Computed values

compound  case  functional  remark  result
Ge(100)-2×1 with each dimer capped by one OH and one H and all OH aligned along one side of the row  etch step (*Ge)2(*GeH)Ge(OH) + HCl(g) → (*Ge)2(*GeH)GeCl + H2O(g) (HCl replacing OH), at the Ge that starts bonded to O at 1.80, Ge at 2.44, Ge at 2.45 and Ge at 2.52 Å, whose 1.80 Å bond breaks, 1.28 nm² cell  transition-state theory on RPBE//r2SCAN+rVV10  r2SCAN+rVV10 missed its lab check on barriers; a higher saddle may lie on the way; the saddle covers only a later part of the step  log₁₀[r(1 Torr, 250 °C)/s⁻¹] for reaction from the gas phase (r per free site) 2.1; log₁₀[r(1 Torr, 600 °C)/s⁻¹] for reaction from the gas phase (r per free site) 2.2
strained Si₀.₅Ge₀.₅(001)-(2×1):Cl, lattice-matched in plane to Si (strain −2.0%)  reaction H(g) + Cl* → HCl(g) (abstraction by a radical) at a surface Si atom, 2.36 nm² cell  transition-state theory on rev-vdW-DF2//r2SCAN+rVV10  r2SCAN+rVV10 missed its lab check on barriers; one random arrangement of the alloy  log10 of the gas-surface reaction rate in s⁻¹ per free site at a reactant gas pressure of 1 Torr and 400 °C 5.3; log10 of the gas-surface reaction rate in s⁻¹ per free site at a reactant gas pressure of 1 Torr and 600 °C 5.5
clean Ir(111) surface  etch step NF3(g) → F (on 1 Ir) + NF2 (on 1 Ir) (NF3 breaking its N-F bond), 1.02 nm² cell  transition-state theory on RPBE//r2SCAN+rVV10  not checked against measurements  log10 of the rate of passing over the activation barrier in s⁻¹ per available site, gas reactant at 1 Torr, 25 °C -8.4; log10 of the rate of passing over the activation barrier in s⁻¹ per available site, gas reactant at 1 Torr, 250 °C -4.2; log10 of the rate of passing over the activation barrier in s⁻¹ per available site, gas reactant at 1 Torr, 600 °C -1.7
β-phase Si₃N₄ (0001) surface functionalized with NH₂ at 6.0 groups/nm² and NH at 6.0 groups/nm²  etch step (*N)2SiF2 + H2S(g) → (*N)SiF2(SH) + *NH (H2S breaking the Si-N back bond; once the site has reacted with 1 HF; the site also has a dative bond to *NH2), 1.50 nm² cell  transition-state theory on HSE06-D3(BJ)//r2SCAN+rVV10  r2SCAN+rVV10 missed its lab check on barriers  log₁₀[r(1 Torr, 25 °C)/s⁻¹] for reaction from the gas phase (r per free site) -41.6; log₁₀[r(1 Torr, 250 °C)/s⁻¹] for reaction from the gas phase (r per free site) -23.1; log₁₀[r(1 Torr, 600 °C)/s⁻¹] for reaction from the gas phase (r per free site) -13.0; common logarithm of the rate coefficient in s⁻¹ for crossing the barrier from the adsorbed state at 25 °C -38.2; common logarithm of the rate coefficient in s⁻¹ for crossing the barrier from the adsorbed state at 250 °C -17.1; common logarithm of the rate coefficient in s⁻¹ for crossing the barrier from the adsorbed state at 600 °C -5.8
α-quartz SiO2(0001) with 9.7 F per nm²  etch step (*O)2SiF2 + HCl(g) → (*O)SiClF2 + *OH (HCl breaking the Si-O back bond), 1.44 nm² cell  transition-state theory on r2SCAN+rVV10  this method missed its lab check on barriers  log₁₀[r(1 Torr, 25 °C)/s⁻¹] for reaction from the gas phase (r per free site) -18.8; log₁₀[r(1 Torr, 250 °C)/s⁻¹] for reaction from the gas phase (r per free site) -9.8; log₁₀[r(1 Torr, 600 °C)/s⁻¹] for reaction from the gas phase (r per free site) -4.9; common logarithm of the rate coefficient in s⁻¹ for crossing the barrier from the adsorbed state at 25 °C -13.2; common logarithm of the rate coefficient in s⁻¹ for crossing the barrier from the adsorbed state at 250 °C -2.9
bromine-passivated (2×1) reconstruction of the silicon (001) surface, outside the reaction site  reaction GeH4(g) → GeH3* + H* (dissociative adsorption) at the two atoms of one dimer (bare Si and bare Si), 2.36 nm² cell  transition-state theory on HSE06-D3(BJ)//r2SCAN+rVV10 with a ωB97M-V cluster correction  r2SCAN+rVV10 missed its lab check on barriers  log10 of the gas-surface reaction rate in s⁻¹ per free site at a reactant gas pressure of 1 Torr and 400 °C 4.5; log10 of the gas-surface reaction rate in s⁻¹ per free site at a reactant gas pressure of 1 Torr and 600 °C 4.1; log10 of the gas-surface reaction rate in s⁻¹ per free site at a reactant gas pressure of 1 Torr and 800 °C 3.9; log10 of the gas-surface reaction rate in s⁻¹ per free site at a reactant gas pressure of 1 Torr and 1000 °C 3.8; log10 of the rate coefficient in s⁻¹ for crossing the barrier out of the adsorbed state at 400 °C 9.8; log10 of the rate coefficient in s⁻¹ for crossing the barrier out of the adsorbed state at 600 °C 10.4
4H-SiC(0001) with a monolayer of H (one on each outermost Si atom)  etch step (*C)SiH3 + H(g) → *C• + SiH4(g) (H• breaking the last Si-C back bond, from the Si side; once the site has reacted with 2 H2), 0.98 nm² cell  transition-state theory on r2SCAN+rVV10  this method missed its lab check on barriers; a lower path may exist; on the hexagonally stacked one of this polytype's two terraces; other bonds change too; semilocal DFT tends to lower or remove radicals' barriers  log₁₀[r(1 Torr, 25 °C)/s⁻¹] for reaction from the gas phase (r per free site) 4.9; log₁₀[r(1 Torr, 250 °C)/s⁻¹] for reaction from the gas phase (r per free site) 5.2; log₁₀[r(1 Torr, 600 °C)/s⁻¹] for reaction from the gas phase (r per free site) 5.3
fluorinated anatase TiO2(001), with 4.7 terminal F per nm²  etch step HCl(g) → Cl (on 1 Ti) + H (on 1 O) (HCl splitting its H-Cl bond, starting over Ti and O), 1.28 nm² cell  transition-state theory on HSE06-D3(BJ)//r2SCAN+rVV10  not checked against measurements  log10 of the rate of passing over the activation barrier in s⁻¹ per available site, gas reactant at 1 Torr, 25 °C 3.0; log10 of the rate of passing over the activation barrier in s⁻¹ per available site, gas reactant at 1 Torr, 250 °C 3.0; log10 of the rate of passing over the activation barrier in s⁻¹ per available site, gas reactant at 1 Torr, 600 °C 3.2; log10 of the unimolecular rate constant in s⁻¹ at 25 °C, adsorbed state to transition state 10.4